Computed values

DFT (r2SCAN) gives Ni₁₂Al₂BiSb (#42) a density of states within about 0.4 eV of the Fermi energy of 0.778 states/eV per atom.
revTPSS gives a neutral B interstitial in RuB2 (Pmmn) (24-atom cell) a density of states within about 0.4 eV of the Fermi energy of 0.274 states/eV per atom.
DFT-PBE gives Au at the Sn position in a sheet of SnMgTiTe₄ (1 out of 4) a density of states within about 0.4 eV of the Fermi energy of 0.552 states/eV per atom, an electron spin polarization in an energy window around EF of 17.25 %, a M_tot per cell of 0.968 μB and a largest atomic spin magnetic moment of 0.292 μB.
DFT-PBE predicts that ZrPt₃Si₄ (#6) has a density of states within about 0.4 eV of the Fermi energy of 0.478 states/eV per atom.
r2SCAN+SOC gives LuThAl₆ (#187) a density of states within about 0.4 eV of the Fermi energy of 0.284 states/eV per atom.
PBEsol+SOC gives Mo at the Ti position in Ti₂NbCN₂ (#71) (with 25% molybdenum) a density of states within about 0.4 eV of the Fermi energy of 0.400 states/eV per atom.
DFT (LDA) predicts that Ta₂C (#227) has a density of states within about 0.4 eV of the Fermi energy of 0.677 states/eV per atom.
DFT-PBE gives W substituting for Ta in ScTaC2 (R-3m) (1 in 7) a density of states within about 0.4 eV of the Fermi energy of 0.170 states/eV per atom.
DFT-PBEsol predicts that Sn substituting for Si (site 1 of 2) in 6R-CaSi2 (R-3m) (1 in 16) (remark: doubtful) has a density of states within about 0.4 eV of the Fermi energy of 0.195 states/eV per atom.
DFT-PBEsol predicts that In at the Pb position in PbSnTe₂ (#51) (with 25% indium) has a density of states within about 0.4 eV of the Fermi energy of 0.225 states/eV per atom.
LDA (VWN) gives substitutional Zn in hcp Cu (6.25% Zn doping, -1.2% biaxial strain in the (0001) plane) a density of states within about 0.4 eV of the Fermi energy of 0.311 states/eV per atom.
DFT (LDA) predicts that Au substituting for Co in IrCoAl2 (P4/mmm) (25% Au) (remark: doubtful: the run may have ended in a false, metastable or unconverged electronic or spin state) has a density of states within about 0.4 eV of the Fermi energy of 0.444 states/eV per atom, an electron spin polarization in an energy window around EF of 0.50 %, a M_tot per cell of 0.209 μB and a largest atomic spin magnetic moment of 0.071 μB.
DFT-PBEsol predicts that Zr₄GeSb₇ (#6) has a density of states within about 0.4 eV of the Fermi energy of 0.301 states/eV per atom.
DFT-PBE predicts that ZrTi₂N₃ (#139) has a density of states within about 0.4 eV of the Fermi energy of 0.414 states/eV per atom.
DFT-PBE gives S at the Sb position in ordered GaP₀.₅Sb₀.₅ (#156) (1 out of 9) (remark: doubtful) a density of states within about 0.4 eV of the Fermi energy of 0.128 states/eV per atom.
DFT (r2SCAN) gives a neutral S interstitial in LaMo6S8 (R-3) (30-atom cell) (remark: doubtful) a density of states within about 0.4 eV of the Fermi energy of 0.264 states/eV per atom.
DFT-PBEsol gives WMoCuAl₅ (#123) a density of states within about 0.4 eV of the Fermi energy of 0.167 states/eV per atom.
vdW-DF-cx predicts that Nb substituting for W in WMo2 (P-3m1) (under +1.2% of biaxial strain in the (0001) plane ({111} on the underlying cubic axes), 11.1% Nb) has a density of states within about 0.4 eV of the Fermi energy of 0.600 states/eV per atom.
DFT-PBEsol gives B at the C position (site 5 of 5) in Ge₃Si₅C₅Sn₃ (#6) (with 10% boron) a density of states within about 0.4 eV of the Fermi energy of 0.144 states/eV per atom.
PBE+D3(BJ) predicts that neutral Re on the Mo site (site 1 of 2) in Mo₃ReS₈ (#44) (24-atom simulation cell) (remark: doubtful) has a density of states within about 0.4 eV of the Fermi energy of 0.365 states/eV per atom.
DFT-PBE predicts that Fe at the Co position in NbMoCo₄ (#216) (with 25% iron) has a density of states within about 0.4 eV of the Fermi energy of 1.392 states/eV per atom, an electron spin polarization in an energy window around EF of -0.11 %, a M_tot per cell of 3.559 μB and a largest atomic spin magnetic moment of 1.891 μB.
PW91 gives As substituting for Si (next to 3 Ge, 2 Si and 5 W) in W3GeSi5 (Fmm2) (1 in 15) a density of states within about 0.4 eV of the Fermi energy of 0.189 states/eV per atom.
optB88-vdW predicts that As substituting for Si (next to 6 Li, 1 Si and 3 Zn) in Li2ZnSi3 (Cm) (1 in 12) has a density of states within about 0.4 eV of the Fermi energy of 0.194 states/eV per atom.
DFT (r2SCAN) predicts that La at the Th position in cubic Laves phase ThIr₂ (1 out of 8) has a density of states within about 0.4 eV of the Fermi energy of 0.778 states/eV per atom.